Calculated properties

Ba3Sn2N2 in P21/m
functional: r²SCAN+rVV10
ρλ figure of merit along the worst transport axis: 961 ×10⁻¹⁶ Ω m²